First-principles data

Q: What does r²SCAN give for Rb₂NaAsF₆ (space group Fm-3m, cubic)?
A: The calculated band gap Eg is 5.02 eV.

Q: What does GW (G0W0@r2SCAN) give for the magnesium cadmium telluride Mg₂CdTe₃ (space group Cc, monoclinic)?
A: The calculated band gap Eg is 3.28 eV.

Q: What does r2SCAN+rVV10 give for the thallium barium protactinium chloride Tl₂BaPaCl₈ (space group Pmmm, orthorhombic)?
A: The hole mass along the a-axis is 16 m_0.

Q: What does r2SCAN+rVV10 give for the rubidium indium bismuth hydride RbInBiH (space group R3m, rhombohedral)?
A: The E_above_hull is 10 meV per atom, the cohesive energy is 2.40 eV atom⁻¹, the mass density is 5.40 g/cm^3 and the SOC-corrected formation energy is -0.300 eV atom⁻¹.